At the rev-vdW-DF2 level, Cu(cyclo[CCH2CH2CHCHCH2CH2CH]) adsorbed on Al-terminated θ-CuAl2(001) (remark: this method missed its lab check; the surface itself rearranges) shows a formation energy (against Cu(s), CH4(g) and H2(g)) of 7.57 eV.

According to r²SCAN-D4//ωB97X-D3(BJ), gaseous InCl(AsH3) (name: (arsine)chloroindium) (remark: not checked against measurements) has a vertical ionization energy of 8.71 eV, an adiabatic ionization energy of 8.21 eV, a vertical electron affinity of 0.44 eV, an adiabatic electron affinity of 0.56 eV and an anion vertical detachment energy of 0.66 eV.